Simulation summary

WC gives a Pd-for-Sn substitution in yuanjiangite (AuSn) (Pd doping level: 25%) a D(E) averaged from about 0.4 eV below to about 0.4 eV above EF of 0.467 states/eV per atom.